First-principles data

Compound	Space group	System	Functional	Remark	Result
Ni2GeO4	Fd-3m	Fe_Ge, 1 in 4	PBEsol+SOC	doubtful: the moment doesn't fit the electron count, so bands are partly filled on this k-mesh	total spin moment m_s of the cell 15.89 μ_B; largest on-site spin moment 1.455 μ_B; largest absolute orbital contribution to an atom's magnetic moment 0.142 μ_B
15R-SiC	R3m	Cd substituting for Si (site 5 of 5), 1 in 35	r2SCAN+rVV10	-	total spin moment m_s of the cell 2 μ_B; largest on-site spin moment 0.287 μ_B
WSTe	P-6m2	V_W^{0} (next to 6 S), 24-atom cell	r2SCAN+D3(BJ)	doubtful: the moment doesn't fit the electron count, so bands are partly filled on this k-mesh	total spin moment m_s of the cell 1.385 μ_B; largest on-site spin moment 0.117 μ_B
powellite (CaMoO4)	-	Lu_Ca, 1 in 8	HSE06	-	total spin moment m_s of the cell 1 μ_B
VIn2AlO6	R3	neutral V-on-In antisite (site 2 of 2), 40-atom cell	PBEsol+U	-	total spin moment m_s of the cell 10 μ_B; largest on-site spin moment 1.893 μ_B
Hf4SSe7	Pm	Nb_Hf (site 3 of 4), 1 in 8	GAM	doubtful	total spin moment m_s of the cell 1 μ_B; largest on-site spin moment 0.678 μ_B
La2STe2	Cmc21	Bi substituting for Te (10-fold site), 1 in 12	rVV10	-	total spin moment m_s of the cell 1 μ_B; largest on-site spin moment 0.345 μ_B
NaBiZr2O6	R3	Pb_Bi, 1 in 4	LDA	-	total spin moment m_s of the cell 0.999 μ_B; largest on-site spin moment 0.216 μ_B